Calculated properties

a-SiO₂ with an OH site density of 4.1 sites/nm², W(CO)6 adsorbed on a full inhibitor layer of (dimethylamino)trimethylsilane (bound by SiMe3(NMe2) + H* → SiC3H9* + C2H7N; 2.8 per nm²), less one molecule per cell,, A = 1.45 nm², P = 10 Pa by transition-state theory on ωB97M-V//r²SCAN+rVV10 (remark: not checked against measurements; one patch of a glass that a learned potential made; the slab has a lower form; with estimated vibrations) -> log10(equilibrium coverage) of the molecularly adsorbed species at 250 °C, as a fraction of sites and with reactions neglected -7.1
amorphous Si₃N₄ with surface densities of 4.3 NH₂ and 4.3 NH per nm², dicarbonyl(cyclopentadienyl)(ethyl)ruthenium adsorbed on a full inhibitor layer of acetylacetone (enol) (bound by Hacac + NH2* → C5H7O2* + NH3; 3.4 per nm²), A = 1.16 nm², P = 10 Pa by transition-state theory on HSE06-D3(BJ)//r²SCAN+rVV10 (remark: not checked against measurements; one patch of a glass that a learned potential made; the slab has a lower form; with estimated vibrations) -> log10(equilibrium coverage) of the molecularly adsorbed species at 250 °C, as a fraction of sites and with reactions neglected -8.5